LaMn₃(IO₃)(SeO₃)₇ (No. 1)
functional: HSE06
remark: the magnetic order is undecided
maximum local magnetic moment: 2.59 μB
μ_0M_s: 0.06 T
energy by which FM order is favored over the best competing order: -1 meV per magnetic atom

Zr2CCl (R-3m), (0001) surface
functional: r2SCAN+rVV10
E_vac − EF: 4.2 eV

TlAgZn₁₄S₁₆ (No. 156)
functional: r2SCANh
calculated band-gap energy: 1.2 eV

chalcopyrite CuGaS2 (I-42d), (110) surface
functional: r2SCAN+rVV10
γ_surf: 0.7 J/m2

CuV₂O₅ (No. 2)
functional: r2SCANh
V/N: 11 Å³/atom

Zn₂₀Ge₂Si₁₈AsN₃₉ (No. 1)
functional: r²SCAN
formation energy from the elements: -0.8 eV atom⁻¹

SrHf₂N₃ (No. 164)
functional: r²SCAN
specific surface energy of the easiest face in its most favourable termination: 1.11 J/m2
electron work function for the energetically most favorable surface orientation and termination: 3.27 eV

Hf12N13 (R-3), (21-31) surface
functional: r²SCAN
γ_surf: 1.7 J/m2

Rh₂Pd₆ZnIn₇ (No. 227), (110)-oriented surface
functional: r²SCAN
remark: on the RhPd3ZnIn3 side of (110), next to Rh
r2SCAN activation energy for dissociation of adsorbed H₂: 0.04 eV
E_ads(dissociated H₂, adjacent fragments, r2SCAN): -0.24 eV
r²SCAN transition state energy for dissociative chemisorption of H₂: -0.17 eV

Ti₄SiN₂ (No. 63)
functional: r²SCAN
bulk modulus K: 206 GPa

LiCu₂MgAlTe₄ (No. 62), Hᵢ
functional: r2SCAN, against HSE06's band edges
donor ionization energy: 1.54 eV
defect acceptor level above the valence band edge: 0.55 eV
depth of the deepest CTL from the closest band edge: 0.55 eV
formation energy of H_i⁺ at the VBM: 1.29 eV

Ca5Ta4O15 (P-3c1)
functional: HSE06
calculated direct band gap: 4.94 eV
ρ: 6.38 g/cm³
ΔE vs. competing phases: 61 meV/atom